Calculations on AlH(CH₃)₂* → AlH(CH₃)* + CH₃* on the (111) face of Al₃Sc, Al/Sc-terminated, with 4.3 N(CH₃)₂ nm⁻² preadsorbed (1.16 nm² cell) with rev-vdW-DF2 (remark: this method missed its lab check on clean surfaces' barriers; the barrier may be far too high, as the path may not begin at the reactant's lowest pose; the surface itself rearranges) yield an intrinsic activation energy of the surface step, from the adsorbed reactant of 1.39 eV and a transition-state energy referenced to the vapor-phase reactant of -0.16 eV.

Calculations on the decomposition of chemisorbed or physisorbed Al(CH₃)F to surface-bound Al(CH₃) and F on Al/Ru-terminated RuAl(110) with optB88-vdW//rev-vdW-DF2 (remark: the same calculation in rev-vdW-DF2 missed its lab check; the top lies below the separated reactants or products) yield an intrinsic activation energy of the surface step, from the adsorbed reactant of 0.40 eV.

Calculations on the reaction Al(N(CH3)2)2(hfac)* → Al(N(CH3)2)2* + hfac* on Al/Cu-terminated η2-CuAl(001) (axes b < c < a) (hfac: hexafluoroacetylacetonate) with RPBE//rev-vdW-DF2 (remark: the barrier may be too low, as DFT didn't follow the whole path) yield an intrinsic activation energy of the surface step, from the adsorbed reactant of 0.75 eV and a transition-state energy referenced to the vapor-phase reactant of -0.41 eV.

With optB88-vdW//rev-vdW-DF2, we obtain for SiH₃CH₃* → SiH₂CH₃* + H* on Br-precovered, Si-terminated Mo₃Si(110) (7.4 Br/nm²) (1.35 nm² cell) (remark: the same calculation in rev-vdW-DF2 missed its lab check on clean surfaces' barriers; the layer rearranges into a higher form than its reference, and a lower one may exist) an intrinsic activation energy of the surface step, from the adsorbed reactant of 1.14 eV, a reverse barrier referenced to the products adsorbed separately of 0.49 eV and a transition-state energy referenced to the vapor-phase reactant of 0.82 eV.

Calculations on CH₂NC* → CH₂* + CN* on the Si/Ti-terminated C54-TiSi₂(131) surface, indexed with a < b < c with RPBE//rev-vdW-DF2 yield an intrinsic activation energy of the surface step, from the adsorbed reactant of 1.20 eV.

Calculations on the reaction Ni(CH2CHCH2)(Cp)* → Ni(cyclo[CCHCHCHCH])(CH2CHCH2)* + H* on Ni-terminated δ-Ni2Si(100) (axes b < a < c) precovered with 22.9 Ni per nm² (1.05 nm² cell) with optB88-vdW//rev-vdW-DF2 (remark: the same calculation in rev-vdW-DF2 missed its lab check on clean surfaces' barriers; an adsorbate's ring lies on the surface, and has nearly left its metal; an adsorbed state may be short-lived; the program warned about an electronic state) yield an intrinsic activation energy of the surface step, from the adsorbed reactant of 0.77 eV.

With RPBE//rev-vdW-DF2, we obtain for (CH₃)₃CNH₂* → (CH₃)₃CNH* + H* on Mo(110) precovered with 2.7 CH₂CHCH₂/nm² (1.12 nm² cell) (remark: the barrier may be too high, as the path starts above the reactants' lowest state; the reactant is unbound in this method, so this means little) an intrinsic activation energy of the surface step, from the adsorbed reactant of 0.96 eV.

Calculations on the reaction Al(iPr-amd)* → Al* + iPr-amd* on Al-terminated NiAl(100) (iPr-amd: N,N'-diisopropylacetamidinate) with r2SCAN+rVV10//rev-vdW-DF2 (remark: the same calculation in rev-vdW-DF2 missed its lab check) yield an intrinsic activation energy of the surface step, from the adsorbed reactant of 0.72 eV.

Calculations on Co(CO)₃(NO)* → Co(CO)₃* + NO* on the (110) face of CoAl, Al/Co-terminated, with 4.4 CO nm⁻² preadsorbed (0.91 nm² cell) with r2SCAN+rVV10//rev-vdW-DF2 (remark: the same calculation in rev-vdW-DF2 missed its lab check on clean surfaces' barriers; the saddle has no imaginary mode on a rigid slab; the slab's lower magnetic state isn't used) yield an intrinsic activation energy of the surface step, from the adsorbed reactant of 0.32 eV and a transition-state energy referenced to the vapor-phase reactant of -2.85 eV.

With r2SCAN+rVV10//rev-vdW-DF2, we obtain for the elementary step Mo(NH₂)(PF₃)₃* → Mo(PF₃)₃* + NH₂* on the Mo/N termination of β-Mo₂N(001) (remark: the same calculation in rev-vdW-DF2 missed its lab check) an intrinsic activation energy of the surface step, from the adsorbed reactant of 1.03 eV.

With rev-vdW-DF2, we obtain for the reaction Al(N(CH3)2)2I* → Al(N(CH3)2)I* + N(CH3)2* on Al-terminated D023-ZrAl3(110) (remark: this method missed its lab check) an intrinsic activation energy of the surface step, from the adsorbed reactant of 0.65 eV and a transition-state energy referenced to the vapor-phase reactant of -2.45 eV.

With RPBE//rev-vdW-DF2, we obtain for the reaction Al(C2H5)2Cl* → Al(C2H5)2* + Cl* on Al-terminated Ni2Al3(10-11) an intrinsic activation energy of the surface step, from the adsorbed reactant of 0.29 eV and a transition-state energy referenced to the vapor-phase reactant of -0.59 eV.

Calculations on the reaction AlCl3* → AlCl2* + Cl* on Al/Rh-terminated RhAl(110) precovered with 3.0 CH2CHCH2 per nm² (1.01 nm² cell) with RPBE//rev-vdW-DF2 yield an intrinsic activation energy of the surface step, from the adsorbed reactant of 0.90 eV and a transition-state energy referenced to the vapor-phase reactant of 0.08 eV.

Calculations on SiH₂Cl₂* → SiH₂Cl* + Cl* on the Si-terminated CoSi₂(111) surface with 3.6 CO/nm² preadsorbed (1.12 nm² cell) with optB88-vdW//rev-vdW-DF2 (remark: the same calculation in rev-vdW-DF2 missed its lab check on clean surfaces' barriers) yield an intrinsic activation energy of the surface step, from the adsorbed reactant of 0.90 eV, a reverse barrier referenced to the products adsorbed separately of 1.15 eV, a transition-state energy referenced to the vapor-phase reactant of 0.32 eV and a ΔΔE_TS (covered − clean, each vs. gas phase) of -0.11 eV.

Calculations on the dissociation of adsorbed H₂O₂ to adsorbed OOH and H on Rh(111) with 1.9 preadsorbed acetylacetonate ligands per nm² (1.57 nm² cell, acac: acetylacetonate) with r2SCAN+rVV10//rev-vdW-DF2 (remark: the same calculation in rev-vdW-DF2 missed its lab check on clean surfaces' barriers; an adsorbed state may be short-lived; only an estimate, as no saddle converged; the slab's lower magnetic state isn't used; a reactant or product has no intact minimum; further bonds break past the saddle) yield an intrinsic activation energy of the surface step, from the adsorbed reactant of 0.60 eV.

With r2SCAN+rVV10//rev-vdW-DF2, we obtain for CH₃CH(CH₃)OH* → CH₃C(CH₃)OH* + H* on Ir(111) precovered with 7.8 CO/nm² (1.03 nm² cell) (remark: the same calculation in rev-vdW-DF2 missed its lab check on clean surfaces' barriers; the layer rearranges into a higher form than its reference, and a lower one may exist; the barrier may be too high, as the path starts above the reactants' lowest state; the barrier may be too low, as DFT didn't follow the whole path) an intrinsic activation energy of the surface step, from the adsorbed reactant of 0.75 eV.

With optB88-vdW//rev-vdW-DF2, we obtain for the reaction Hf(CH3)2* → Hf(CH3)* + CH3* on Hf/N-terminated HfN(100) (remark: the same calculation in rev-vdW-DF2 missed its lab check) an intrinsic activation energy of the surface step, from the adsorbed reactant of 1.27 eV.

Calculations on the elementary step SiICH₃* → CH₃* + SiI* over Mo/Si-terminated MoSi₂(110) (tetragonal phase) with optB88-vdW//rev-vdW-DF2 (remark: the same calculation in rev-vdW-DF2 missed its lab check) yield an intrinsic activation energy of the surface step, from the adsorbed reactant of 1.76 eV.

Calculations on SiClI* → SiI* + Cl* on the Si-terminated Mo₅Si₃(110) surface with rev-vdW-DF2 (remark: this method missed its lab check) yield an intrinsic activation energy of the surface step, from the adsorbed reactant of 0.75 eV.

Calculations on the step CH₃CH₂OH* → CH₃CHOH* + H* on p-cymene-precovered Ru(0001) (0.6 p-cymene/nm²) (1.59 nm² cell, cymene: p-cymene) with rev-vdW-DF2 (remark: this method missed its lab check on clean surfaces' barriers) yield an intrinsic activation energy of the surface step, from the adsorbed reactant of 0.64 eV and a reverse barrier referenced to the products adsorbed separately of 0.78 eV.

With r2SCAN+rVV10//rev-vdW-DF2, we obtain for the reaction Si3H8* → SiH3SiHSiH3* + H* on Si-terminated tetragonal WSi2(112) precovered with 12.9 O per nm² (1.24 nm² cell) (remark: the same calculation in rev-vdW-DF2 missed its lab check on clean surfaces' barriers; the surface itself rearranges; it may split as it lands; may include a further rebuilding of the surface) an intrinsic activation energy of the surface step, from the adsorbed reactant of 1.11 eV.

Calculations on the reaction Co(Me-amd)2* → Co(CH3NC(CH3)NCH2)(Me-amd)* + H* on Co/Si-terminated CoSi(100) precovered with 5.1 CH3 per nm² (1.56 nm² cell, Me-amd: N,N'-dimethylacetamidinate) with RPBE//rev-vdW-DF2 (remark: the reactant is unbound in this method, so this means little) yield an intrinsic activation energy of the surface step, from the adsorbed reactant of 1.45 eV.

With RPBE//rev-vdW-DF2, we obtain for the reaction Hf(CH3O)(MeCp)2* → Hf(MeCp)2* + CH3O* on Si-terminated HfSi(210) (axes b < c < a) an intrinsic activation energy of the surface step, from the adsorbed reactant of 1.15 eV.

With r2SCAN+rVV10//rev-vdW-DF2, we obtain for the reaction Cu(hfac)(cod)* → Cu(cyclo[CCH2CH2CHCHCH2CH2CH])(hfac)* + H* on Al-terminated θ-CuAl2(001) precovered with 1.6 hfac per nm² (1.83 nm² cell, cod: 1,5-cyclooctadiene, hfac: hexafluoroacetylacetonate) (remark: the same calculation in rev-vdW-DF2 missed its lab check on clean surfaces' barriers; the surface itself rearranges; the layer rearranges into a higher form than its reference, and a lower one may exist; an adsorbed state may be short-lived; it may split as it lands; the barrier may be far too high, as the path may not begin at the reactant's lowest pose) an intrinsic activation energy of the surface step, from the adsorbed reactant of 1.59 eV.

Calculations on TaI₅(ads) → TaI₄(ads) + I(ads) on Si-terminated TaSi₂(10-12) at an I precoverage of 6.5 nm⁻² (1.53 nm² cell) with optB88-vdW//rev-vdW-DF2 (remark: the same calculation in rev-vdW-DF2 missed its lab check on clean surfaces' barriers; the surface itself rearranges; an adsorbed state may be short-lived; it may split as it lands; the search may have missed a lower arrangement of the layer; the barrier may be too low, as DFT didn't follow the whole path) yield an intrinsic activation energy of the surface step, from the adsorbed reactant of 1.21 eV.

With rev-vdW-DF2, we obtain for the reaction SiH3CH3* → CH3* + SiH3* on Si-terminated PtSi(011) (axes b < a < c) precovered with 15.8 Si per nm² (1.58 nm² cell) (remark: this method missed its lab check on clean surfaces' barriers; the search may have missed a lower arrangement of the layer) an intrinsic activation energy of the surface step, from the adsorbed reactant of 1.80 eV and a transition-state energy referenced to the vapor-phase reactant of 1.46 eV.

With rev-vdW-DF2, we obtain for the decomposition of chemisorbed or physisorbed SiHF₂ to surface-bound SiHF and F on Si/Ti-terminated Ti₅Si₃(0001) (remark: this method missed its lab check; the program warned about an electronic state; the barrier may be too low, as DFT didn't follow the whole path) an intrinsic activation energy of the surface step, from the adsorbed reactant of 0.41 eV.

Calculations on the reaction CCNH* → CCN* + H* on Pt(111) with RPBE//rev-vdW-DF2 yield an intrinsic activation energy of the surface step, from the adsorbed reactant of 1.15 eV.

Calculations on the reaction [CH3][N]1[Si]2[N]([CH3])[C]12[CH3]* → cyclo[C(CH3)(NCH3)N(CH3)Si]* on Ni/Si-terminated NiSi(010) (axes b < a < c) with optB88-vdW//rev-vdW-DF2 (remark: the same calculation in rev-vdW-DF2 missed its lab check; further bonds break past the saddle) yield an intrinsic activation energy of the surface step, from the adsorbed reactant of 0.31 eV.